DFT results

1. substitutional hafnium (Hf_In) near the interface in an amorphous HfO2-on-In2O3 stack, both layers amorphous, a-In2O3 side, 3.0 Å from interface 1, site with 6 O nearest neighbors: HISS (remark: one site in one model; includes a wider rearrangement of the stack; involves a charge at which the stack's own anions bond to each other; not converged with the cell's size) transition level above valence band of amorphous In2O3 (+3/+1) 1.56 eV
2. surface step H2O* + I* → HI* + OH* on the Si/Ti-terminated (0001) face of Ti5Si3: r²SCAN+rVV10//rev-vdW-DF2 (remark: not checked against measurements; run without spin, with rev-vdW-DF2's change with spin added; the program warned about an electronic state) reaction energy (each species adsorbed separately) 0.76 eV
3. ferroelectric orthorhombic hafnia, complex formed by Ta on the Hf site and Zr on the Hf site, charge 0, spin 1/2, about C1 symmetry, nucleus: Ta with 7 O at 2.02 to 2.26 Å, part of the defect and with the most spin: PBEsol on HSE06 geometries (remark: transition-metal guests' couplings missed their lab check; the electron may be partly the host's own; the orbital term is left out, and may be large; the isotropic part lacks core polarization) axial ¹⁸¹Ta hyperfine coupling b (A∥ = a + 2b) -66.6 MHz
4. a-In-Ga-O (cation ratio In:Ga = 2:1), In atom (bonded to 6 O at 2.13 to 2.38 Å), pristine structure from quench run 3: r2SCAN (remark: such values missed their lab check, which had only other elements; a learned potential made the glass) quadrupole coupling C_Q of ¹¹⁵In -94 MHz, field-gradient asymmetry η 0.43
5. wurtzite AlN (space group P63mc), Ge on Al's site next to a vacancy of N, net spin 0 μB at charge 0 and 1 μB at charge -1, in a metastable form at charge 0: HISS (remark: one charge is never the lowest (negative U); this method missed its lab check) transition level above valence band (0/-1) 5.32 eV, transition level below conduction band (0/-1) 1.30 eV
6. 4H-SiC with a nitrided SiO2 dielectric on its polar faces, C atom (bonded to 4 Si at 1.87 to 1.90 Å; 2.4 Å from the defect's centre; 3.3 Å into the 4H-SiC from the interface at the C face (000-1) of 4H-SiC) at interstitial H (charge 0; spin moment 1 μB; 2.1 Å into the 4H-SiC from the interface at the C face (000-1) of 4H-SiC) in a stack: HSE06 ΔSCF (remark: atoms' shifts narrowly missed their lab check; one small model of the interface; the mean of any spin-split line) core-level C 1s binding-energy shift (relative to the same atom without the defect) -0.20 eV
7. In3AlAs4 (space group P-43m), Au on In's site, an ordered alloy: HSE06 highest stable charge 0.00 e
8. clean strained Si(001)-(2×1), ε∥ = −1.5%, neutral Bi atom on Si's site, periodic surface cell, 2.29 nm²: RPBE//r²SCAN+rVV10 (remark: r2SCAN+rVV10 missed its lab check; may include the trapping of the dopant's carrier; the reference's carrier lies at the surface, so it depends on that one's depth) segregation energy from the ninth atomic layer to the sixth atomic layer (negative if favourable) -0.13 eV
9. isolated Cu adatom at the B-type step (triangular microfacet) on Os(0001): transition-state theory on r²SCAN+rVV10 (remark: this method missed its lab check on barriers) rate per path of descending the step by a hop (25 °C) 19000 s⁻¹, rate per path of descending the step by a hop (100 °C) 760000 s⁻¹, rate per path of descending the step by a hop (250 °C) 5.3e+07 s⁻¹, rate per path of descending the step by a hop (400 °C) 5.5e+08 s⁻¹
10. SrO-terminated tetragonal SrTiO3(001), initially clean, with 7.4 HF nm⁻² adsorbed, removal of one surface atom as TiF4(g), 1.21 nm^2 surface supercell: rev-vdW-DF2//r²SCAN+rVV10 (remark: not checked against measurements; a rebuilt layer, which a real surface needn't reach; an upper bound) removal energy (at the easiest site found, with any ligands taken from the surface) 5.22 eV
11. BP (F-43m) with 3.12% of the B atoms replaced by Ge (1.3×10²¹ cm⁻³), periodic dopants in the neutral charge state, lattice vectors of the r2SCAN-relaxed undoped host: r2SCAN (remark: not checked against measurements) mean linear lattice strain if the cell were freed 0.606 %, linear lattice strain per dopant density 4.53 Å³, theoretical change in the band gap from the dopants' lattice strain alone 0.025 eV
12. regular Si-Si bond near the Si4O5N2/Si(001) interface with an S atom added, Si side of interface 1, d = 1.0 Å: HSE06 (remark: one site in one model; not checked against measurements) binding energy (positive if bound) relative to a free S atom (charge 0 before and after) 3.53 eV, binding energy (positive if bound) relative to a free S atom (Fermi level at the VBM of Si) 3.53 eV, binding energy (positive if bound) relative to a free S atom (Fermi level at mid-gap of Si) 3.53 eV, binding energy (positive if bound) relative to a free S atom (Fermi level at the CBM of Si) 3.53 eV
13. amorphous In-Ga-Zn oxide (In:Ga:Zn = 4:1:1), O atom (bonded to 2 In and 1 Zn; 1.89 Å from the defect) at interstitial H (charge -1; as a hydroxyl; nearest metals In at 2.5 Å, In at 2.5 Å, Zn at 2.5 Å, In at 2.8 Å and In at 3.0 Å): r2SCAN (remark: such values missed their lab check; a learned potential made the glass; metals trap two of the electrons, and in HSE06 such forms are almost never as stable as charge +1; includes a lasting rearrangement of the glass) quadrupole coupling C_Q of ¹⁷O 3.59 MHz, field-gradient asymmetry η 0.26
14. uncovered (0001) face of ruthenium, band of the antisymmetric C-H stretch of CH2 bonded to N and Ru (one mode per cell) at the reacting site after the step NMe2* → MeN=CH2* + H* (earlier: NMe2 is adsorbed alone), supercell cross-section 1.0 nm²: r²SCAN+rVV10 (remark: not checked against measurements; the product may have lower forms) infrared intensity (per cell, field normal to the surface) 0.0 km/mol
15. a-Zn2SiO4, reaction Zn-O + H2 → Zn-H + H-O of one molecule with one Zn-O bond, at a representative 2.07 Å Zn–O bond, with the attacked Zn coordinated by 5 O, and the leaving O by 1 Si and 3 Zn at 96°, 117° and 121° to that bond: r²SCAN on r²SCAN+rVV10 geometries (remark: the same calculation in r2SCAN+rVV10 missed its lab check on reaction energies; a learned potential made the glass; other bonds change too; the search is unsure in glasses with a metal; reducing the cations instead may be far more favourable) reaction energy (from the free gas and the empty glass, negative if favourable) 1.61 eV
16. molybdenum mononitride (space group Pnma, no. 62), interstitial Cr atom: optB86b-vdW on r²SCAN geometries (remark: not checked against measurements; the perfect host can distort, which makes this less sure) solution energy (against bulk Cr) 4.07 eV
17. self-trapped holes (a peroxide at charge +2) in amorphous Ga-Zn oxide (Ga:Zn = 2:1): HISS (remark: a learned potential made the glass; not checked against measurements, and a related check on crystals missed) standard deviation over sites at the top of the valence band of the transition level (+2/0) 0.18 eV, standard deviation over sites at the top of the valence band of the transition level above valence band (+2/0) 0.21 eV
18. rutile SnO2 (space group P42/mnm), Mg on Sn's site, net spin 1 μB at charge -1 and 0 μB at charge -2: r2SCAN (remark: such values missed their lab check) effective phonon energy (charge -1, along the -1/-2 configuration coordinate) 33 meV, relaxation energy (charge -2, from the geometry of charge -1) 0.41 eV, Huang Rhys factor (charge -2, from the geometry of charge -1) 6.8, effective phonon energy (charge -2, along the -1/-2 configuration coordinate) 40 meV, emission width at 0 K (electron capture at charge -1) 0.39 eV
19. titanium (space group P63/mmc, no. 194), Ru replacing Ti at the peak of the γ-surface path for a 1/3[-12-10] displacement on (10-10): r2SCAN (remark: this method probably overstates the magnetism) magnetic moment of Ru (on the site nearest the fault plane) 0.01 μB, magnetic moment of Ru (far from the fault) 0.00 μB
20. baddeleyite (zirconium dioxide), complex formed by Sc on the Zr site and Ta on the Zr site, charge -1, spin 1/2, about C1 symmetry, nucleus: O with 3 Zr at 2.15 to 2.27 Å and 1 Ta at 2.16 Å, 2.16 Å from the atom with the most spin: r²SCAN on HSE06 geometries quadrupole coupling eQVzz/h of ¹⁷O -1.21 MHz, net spin on the atom (in its Voronoi cell) 0.037 electrons
21. titanium at the coincidence-lattice interface between the (001) faces of W and TiN, 0.80 nm² of interface per solute atom, surface cell ratio 8:9, relative rotation 45°, residual TiN strain -0.2% / -0.2%: PBEsol (remark: the same calculation in r2SCAN missed its lab check; an idealized interface, with no sites tried inside the TiN) Rice-Wang change in the work of separation per solute atom (negative if embrittling) (solute on the TiN fracture surface) 3.61 eV
22. alpha-quartz silicon dioxide, complex formed by Ga on the Si site and an interstitial Li atom, most favourable atomic arrangement for each defect charge: HSEsol (remark: not checked against measurements) lowest principal value of the elastic dipole (positive if it expands the crystal) (charge 0) 1.2 eV, middle principal value of the elastic dipole (positive if it expands the crystal) (charge 0) 1.8 eV, highest principal value of the elastic dipole (positive if it expands the crystal) (charge 0) 6.0 eV
23. niobium disilicide (space group P6222, no. 180), vacancy-mediated migration of Pt, replacing niobium, with a niobium-site vacancy as its partner: PBEsol on r²SCAN geometries (remark: not checked against measurements; an upper bound; activation energies built on it missed their lab check) migration barrier (along [001]) 4.97 eV, upper bound on the migration barrier (in all three dimensions) 5.44 eV, top of the highest hop in which the guest moves (above the lowest guest-vacancy pair) 4.04 eV
24. bare (111) face of Cu2O, Cl atom (in Cl2HSi; bonded to Si) of reacted SiHCl3 (split into Cl2HSi (on Cu and O) and Cl (on Cu)), coverage = 0.81/nm2: HSE06 ΔSCF on r²SCAN+rVV10 geometries (remark: not checked against measurements; another termination may be more stable; the surface is metastable, as it has a lower form; includes a rearrangement of the slab; other products may be lower; less sure, as electrons probably drifted into a level that the hole pulls down) core-level Cl 2p3/2 binding-energy shift (relative to Cl bonded to Si in gaseous SiHCl3) -0.92 eV